With rMS-RPBEl, we obtain for TiIrAg₂ intermetallic (P4/mmm) an E_form of -0.08 eV atom⁻¹.
Calculations on the indium gallium aluminum phosphide In₂Ga₃Al₂P₇ (R3m) with PET-MAD-S 1.6 (machine-learned potential) yield an E_form of -0.51 eV atom⁻¹.
Calculations on SbCrO3 (R3c) with vdW-DF-cx yield an E_form of -1.67 eV atom⁻¹.
With optB88-vdW, we obtain for the lithium cadmium iodide Li₂CdI₄ (Cmmm) an E_form of -1.27 eV atom⁻¹.
With PET-MAD-S 1.6 (machine-learned potential), we obtain for the scandium phosphide Sc₂P (P4/nmm) an E_form of -1.15 eV atom⁻¹.
With DFT-LDA, we obtain for the tantalum cadmium iodide TaCdI₄ (C2/m) (remark: doubtful: it includes the strain energy of another functional's geometry) an E_form of -0.58 eV atom⁻¹.
With mBEEF, we obtain for W2AlSi3 (P4mm) an E_form of -0.22 eV atom⁻¹.
Calculations on the magnesium cadmium oxide MgCd₃O₄ (P4̄3m) with r2SCAN meta-GGA yield an E_form of -1.60 eV atom⁻¹.
With SevenNet-0 (machine-learned potential), we obtain for SrTiGe (P4/nmm) (remark: doubtful: it relaxed to a cell whose proportions differ from the given one's by over 8%) an E_form of -0.55 eV atom⁻¹.
Calculations on Sc₂Au₂CuZnAl₂ (P4̄m2) with HSE06 hybrid DFT yield an E_form of -0.60 eV atom⁻¹.
With r2SCAN meta-GGA, we obtain for the palladium thallium chloride PdTl₂Cl₆ (Fm3̄m) an E_form of -0.93 eV atom⁻¹.
Calculations on Ti₂NbAl₃ intermetallic (Cmmm) with PET-MAD-S 1.6 (machine-learned potential) yield an E_form of -0.42 eV atom⁻¹.
With r2SCAN meta-GGA, we obtain for Ti₂WC₂Si (P6̄m2) an E_form of -0.68 eV atom⁻¹.
With BEEF-vdW, we obtain for the lead mercury telluride Pb₃HgTe₄ (Cmmm) an E_form of -0.27 eV atom⁻¹.
Calculations on SrCaZnS3 (C2/c) with DFT (PBEsol) yield an E_form of -1.56 eV atom⁻¹.
Calculations on YCoAl5 (P4/mmm) with r²SCAN-L yield an E_form of -0.48 eV atom⁻¹.